Simulation summary

Compound  Method  Remark  Δ$_{r}$E for separately adsorbed species [eV]
dissociation of adsorbed cyclo[C(C(CH)(CH$_{3}$))CCHC(CH$_{3}$)(O)CHCH] into cyclo[C(C(C)(CH$_{3}$))CCHC(CH$_{3}$)(O)CHCH]* and H* on Ru(10-11)  rev-vdW-DF2  not checked against measurements  -0.19
dissociation of adsorbed NHNH into adsorbed NHN and H on Mo(321)  optB88-vdW//rev-vdW-DF2  not checked against measurements  -0.46